[r2SCAN+U+rVV10] FeZrBr6 [C2/c]: mean spins with what they induce (Fe) = 4 μB
[r2SCAN+rVV10] C4H10Cl2NOP [P21/c]: distance to the next valence band = 0.00 eV
[r²SCAN] Sc2MoGe2 [P4/mbm]: mean Bader basin volume (Sc) = 11.1 Å³, mean Bader basin volume (Mo) = 23.0 Å³, mean Bader basin volume (Ge) = 22.4 Å³
[r²SCAN] YPdAs₂ [#139]: absorption of a small sphere in water (400 to 700 nm) = 19 μm²/μm³, absorption of a small sphere in water (700 to 1350 nm) = 5.7 μm²/μm³
[r²SCAN] MnNi5Te [P4/mmm]: elastic constant (C11) = 189 GPa, elastic constant (C12) = 106 GPa, elastic constant (C13) = 115 GPa, elastic constant (C33) = 210 GPa, elastic constant (C44) = 81.7 GPa, elastic constant (C66) = 90.5 GPa
[r²SCAN] NbRuRhGa [#216]: formation energy = -0.5 eV/atom
[r²SCAN] MnRhGe [Pnma]: field gradient Vzz (Ge) = 7.08 ×10²¹ V/m², field gradient's asymmetry (Ge) = 0.35, quadrupole coupling size (Ge) = 33.6 MHz, highest NQR line (Ge) = 5.54 MHz
[r2SCAN+U shifted to the HSE06 gap] Fe2Pd(P2O7)2 [P21/c]: onset of direct absorption at 1 per μm = 3.38 eV, calculated onset above band gap = 0.00 eV, onset of direct absorption at 10 per μm = 3.54 eV, direct absorption at 589 nm = 0.00 per μm, efficiency of an ideal solar cell 0.5 μm thick by direct absorption = 1.8 %
[r²SCAN] TlNdMo₂O₈ [#126]: mean Bader charge (Tl) = 0.83 e, mean Bader charge (Nd) = 2.35 e, mean Bader charge (Mo) = 2.73 e, mean Bader charge (O) = -1.08 e
[r²SCAN] Gd₃Pd₇P₄ [#12]: bulk modulus = 139 GPa
[r²SCAN] Y4Zr3O12 [P-1]: electrons per atom (filled shells, Y 4d) = 1.2, band centre from the valence band top (filled shells, Y 4d) = -2.31 eV, electrons per atom (filled shells, Zr 4d) = 1.7, band centre from the valence band top (filled shells, Zr 4d) = -2.77 eV, electrons per atom (filled shells, O 2p) = 4.9, band centre from the valence band top (filled shells, O 2p) = -1.72 eV
[r2SCAN+U] NaCu₃F₆ [#65]: volume = 12 Å³/atom